Q: What does r²SCAN give for LiIn(CO3)2 in R-3?
A: The magnetic moment is 0.00 μB per atom.

Task: estimate the r²SCAN result for Li2CuCoO4 in P2/m.
Answer: formation enthalpy -1.50 eV per atom

Q: What does r²SCAN give for Re4Ti5Zn in P4/mmm, No. 123?
A: The formation enthalpy is -0.42 eV per atom.

Task: estimate the r²SCAN result for CsH3Sr in Pm-3m, No. 221.
Answer: volumetric mass density 3.22 g cm⁻³, ΔE vs. competing phases 23 meV per atom and E_coh per atom 2.38 eV per atom

Task: estimate the HSE result for T2-Al2C2Mg in P-3m1, No. 164.
Answer: formation enthalpy -0.14 eV per atom

Q: What does r²SCAN give for the (101) surface of CaCu2Si2 in I4/mmm?
A: The work function is 2.72 eV.

Q: What does r²SCAN give for the (110) face of O7Sc3W in C2221, No. 20 (remark: may be polar)?
A: The surface formation energy is 1.01 J m⁻².

In experiments on BiCsS2 (P21/c), the band gap is 1.43 eV (β, CsSbS2 type).
Task: estimate the r²SCAN result for beta-BiCsS2 in P21/c, No. 14.
Answer: calculated minimum vertical gap between the valence and conduction bands 2.10 eV